Calculated properties

Calculations on a neutral Se-site vacancy (site 2 of 3) in Mo4Se3Te5 (Cm, #8) (24-atom cell, from the pure elements) with DFT (r2SCAN) (remark: doubtful: it includes the strain energy of another functional's geometry) yield an energy of formation of 3.38 eV. Calculations on a NiPdSi4(11-20) slab (R-3m, #166) (7.9 Å film) with DFT (PBEsol) yield an average nearest-neighbor distance of 2.360 angstrom, a film thickness t from the outermost nuclear positions of 6.062 angstrom and a minimum interatomic distance of 2.281 angstrom. With PBE+D3, we obtain for a HgMgSe2(11-20) slab (P3m1, #156) (4.3 Å film) (remark: doubtful: it includes the strain energy of another functional's geometry) a surface energy per unit area of 0.39 J m⁻². Calculations on a neutral Ga-site vacancy (site 4 of 6) in AsGa3P2 (Cm, #8) (36-atom cell, from the pure elements) with SCAN (remark: doubtful: it includes the strain energy of another functional's geometry) yield an energy of formation of 3.80 eV. Calculations on a two-dimensional (2D) nanosheet of Ge4SSeTe2 (P2_1/m, #11) (2 layers) with hybrid DFT (HSE06) yield a theoretical smallest valence-to-conduction band gap at the same k-point of 1.050 eV. With DFT (PBE), we obtain for Au substituting for Ni in MnNiCl4 (Cmmm) (1 in 4) a total magnetization of the cell of 13 Bohr magnetons and a maximum site-projected spin moment of 4.256 Bohr magnetons. Calculations on Pt3RuSi4Zr4 (Pm, #6) with DFT (PBE) yield an electronic density of states near the Fermi level (within about 0.4 eV) of 0.517 states/eV per atom. Calculations on Ge4NbO16Sc2Ta (C2, #5) with SevenNet-l3i5+D3(BJ) (machine-learned potential) yield a cell volume per atom of 10.2 Å³ per atom. Calculations on a Na dopant on an Ag site in silver subfluoride (Ag2F) (12.5% Na) with DFT-LDA (remark: doubtful: the k-mesh, or the interpolation on it, may be too coarse) yield an electronic density of states near the Fermi level (within about 0.4 eV) of 0.113 states/eV per atom. With DFT (PBE), we obtain for a HfN2Nb(11-20) slab (P-6m2, #187) (9.1 Å film) an average nearest-neighbor distance of 2.147 angstrom, a film thickness t from the outermost nuclear positions of 7.644 angstrom and a minimum interatomic distance of 2.031 angstrom. Calculations on an AlSb(110) slab (13.1 Å film) with PBEsol+D3 yield a CBM depth below vacuum of 4.31 eV. As measured, it has an electron affinity of 3.6 eV (single crystal, (110) face, 300 K). With DFT (PBEsol), we obtain for the (001) surface of rock-salt ScBi (Fm-3m) (11.9 Å film) an average nearest-neighbor distance of 2.933 angstrom, a film thickness t from the outermost nuclear positions of 9.274 angstrom and a minimum interatomic distance of 2.882 angstrom. Calculations on K2HfCl6 (Fm-3m) with DFT (r2SCAN) yield a theoretical band-gap energy of 4.45 eV. Calculations on B substituting for Si (site 4 of 4) in SiGe (P3m1) (1 in 16) with DFT (PBEsol) yield a length of lattice vector a of 3.877 angstrom, a c lattice constant of 12.79 angstrom, an average distance from the impurity site to the 4 nearest atoms of 2.126 angstrom and a lattice volume change on a per-atom basis of -2.820 %. With HSE06@PBE, we obtain for TlBiSeTe (R3m) a theoretical band-gap energy of 0.40 eV. With PET-OMat-S (machine-learned potential), we obtain for a neutral Si-on-Ge antisite in GeSi2O6 (C2) (36-atom cell, from the pure elements) an energy of formation of -3.59 eV. Calculations on In3AlGa2S2Se4 (Cm) with PBE+D3(BJ) yield an effective mass of electrons of 0.13 m₀. Calculations on HfNb3O8 (Immm, #71) with optB88-vdW yield an electronic density of states near the Fermi level (within about 0.4 eV) of 0.310 states/eV per atom. With PET-OMAD-S+D3(BJ) (machine-learned potential), we obtain for a rhombohedral CdO3Sn(11-20) slab (5.5 Å film) a surface energy per unit area of 1.40 J m⁻². With DFT (PBEsol), we obtain for GeHfN8Si2Sn2 (Pm, #6) a volumetric mass density of 5.664 g/cc, an average nearest-neighbor distance of 1.839 angstrom, a length of lattice vector a of 8.269 angstrom, a unit-cell edge length b of 3.173 angstrom, a c lattice constant of 8.294 angstrom and an angle β between the conventional lattice vectors a and c of 117.8 °. With DFT (PBE), we obtain for a Sb dopant on a Ta site in N2NbTa (Pmm2, #25) (under -1% of biaxial strain in the (010) plane ({11-20} on the underlying hexagonal axes), 12.5% Sb) an electronic density of states near the Fermi level (within about 0.4 eV) of 0.090 states/eV per atom. Calculations on an AuSbTe2(11-20) slab (R3m, #160) (8.3 Å film) with SCAN (remark: doubtful: it includes the strain energy of another functional's geometry) yield a surface energy per unit area of 0.45 J m⁻². Calculations on a neutral O-site vacancy (site 4 of 8) in NbO8Ti2W (Pm, #6) (24-atom cell) with DFT-LDA yield an electronic density of states near the Fermi level (within about 0.4 eV) of 0.408 states/eV per atom. With DFT (PBEsol), we obtain for a tetragonal GeO2(100) slab (17.7 Å film) an ionisation energy of 8.25 eV.